Computed values

r2SCAN on r2SCAN+rVV10 geometries predicts that a surface Zn atom (bonded to 2 O and 2 F, and to O of the adsorbate; 2.6 Å below the adsorbate-free surface's top heavy atom) beside reacted acetylacetone (enol) (split into C5H7O2 (on Zn) and H (on O)) on wurtzite ZnO(10-10) fluorinated to 11.9 F/nm² (surface coverage 0.75 nm⁻²) (remark: the surface is metastable, as it has a lower form; other products may be lower) has a Bader charge of Zn (ground state) of 1.40 e and a Bader charge of Zn (with the core hole, counting its charge) of 2.01 e.